Computed values

Calculations on ordered PbZr0.5Ti0.5O3 (P4mm) (biaxial ε∥ = +1.6%, (001) plane) with AM05 yield a computed Eg of 1.66 eV. With DFT (PBEsol), we obtain for SrAl2HfO6 (R32) (pressurized to 12 GPa) a volume per atom of 9.6 Å^3/atom. Calculations on ScAl3O6 (R-3) with DFT (PBEsol) (remark: doubtful) yield a CBM effective mass of 2.48 m_0. With PBEsol+D3, we obtain for ordered Mg0.5Cd0.5Se (I-42d) an E_form of -0.90 eV/atom.